Simulation summary

[r2SCAN+U] Ni5Cr2O8 in P-1: mass per unit volume = 6.06 g/cm3
[r2SCAN+U+rVV10] Ba1 Cu1 O2 in Cmcm, orthorhombic: magnetic moment per atom = 0.00 μB/atom
[DFT-r2SCAN] Fe2PtAl2 in I4/mmm: E_f = -0.55 eV/atom
[DFT-r2SCAN] Al2 Ba1 Hf1 O6 in P-1, triclinic: V/N = 14.0 Å³/atom